First-principles data

compound	space group	case	method	remark	result
the gas-phase dissociative ionization e⁻ + Co(MeCp)H → Co(MeCp) + H⁺ + 2 e⁻	-	-	r2SCAN-D4//ωB97X-D3(BJ)	not checked against measurements	thermodynamic energy threshold E_thr at 0 K 16.69 eV
zinc-blende GaAs	F-43m	interstitial Al, with the pure elements as reservoirs	DFT-HSE06	a lower state may be missing; the guest may have taken a host atom's site; not checked against measurements	formation energy with the Fermi level at midgap 2.26 eV; favored charge state for the Fermi level at the gap center 1 e; E_form at the VBM (q = +1) 1.58 eV